DFT results

Formula & Space group & Case & Theory & Remark & Substitution energy [eV] \\
\hline
Sr$_{3}$Au$_{2}$ & No. 148 & Ga$_\text{Au}$ center, 1 of 12 replaced & r²SCAN & - & 1.1 \\
Ti3Rh2Pt2 & C2/m & Zn substituting for Pt, 1 in 8 & GGA-PBEsol & - & 1.1 \\
CdHg3STe3 & R3m & In substituting for Cd, 1 in 4 & HSE & doubtful: it includes the strain energy of another functional's geometry & 0.7 \\
TiMo2Si2C5 & R3m & In substituting for Ti, 1 in 4 & vdW-DF-cx & doubtful: it includes the strain energy of another functional's geometry & 3.3 \\
Co$_{3}$NiAs$_{3}$S$_{5}$ & No. 146 & Cr$_\text{Co}$ center, 1 of 6 replaced & HSE & - & 0.4 \\
ScGa$_{3}$Al$_{3}$N$_{7}$ & No. 8 & Zn$_\text{Al}$ center (site 2 of 3), 1 of 9 replaced & LDA & doubtful: it includes the strain energy of another functional's geometry & 4.5 \\
MgCd$_{2}$Hg$_{4}$Te$_{7}$ & No. 8 & Sb$_\text{Te}$ center (next to 3 Cd and 1 Hg), 1 of 21 replaced & BLYP & doubtful: it includes the strain energy of another functional's geometry & 1.2 \\
AuGeAs$_{2}$ & No. 122 & Cu$_\text{Au}$ center, 1 of 8 replaced & MACE-MPA-0 (machine-learned potential) & - & -0.1 \\
LaYBi & I4/mmm & Zr substituting for La, 1 in 10 & GGA-PBEsol & - & 0.7 \\
Ca$_{3}$InNSb$_{2}$ & No. 71 & Ge$_\text{Sb}$ center, 1 of 10 replaced & LDA & doubtful: it includes the strain energy of another functional's geometry & 1.4 \\
Hf$_{10}$VSnSb$_{4}$ & No. 5 & P$_\text{Sb}$ center, 1 of 8 replaced & SevenNet-l3i5 (machine-learned potential) & - & -1.1 \\
ordered Hf$_{0.375}$Zr$_{0.625}$N & No. 166 & F$_\text{N}$ center (next to 3 Hf and 3 Zr), 1 of 16 replaced & r2SCAN+SOC & doubtful: it includes the strain energy of another functional's geometry & 0.8 \\
LaRh$_{2}$CoB & No. 10 & Fe$_\text{Co}$ center, 1 of 6 replaced & optB88-vdW & doubtful: it includes the strain energy of another functional's geometry & 0.4 \\
Sr$_{4}$IrO$_{6}$ & No. 167 & Pb$_\text{Ir}$ center, 1 of 4 replaced & r²SCAN & - & 0.2 \\
Rb$_{3}$MgH$_{5}$ & No. 140 & In$_\text{Mg}$ center, 1 of 4 replaced & HSE & doubtful: it includes the strain energy of another functional's geometry & 2.5 \\
CsSr$_{2}$Nb$_{3}$O$_{10}$ & No. 123 & Ta$_\text{Nb}$ center (6-fold site), 1 of 6 replaced & vdW-DF3-opt2 & doubtful: it includes the strain energy of another functional's geometry & -0.6 \\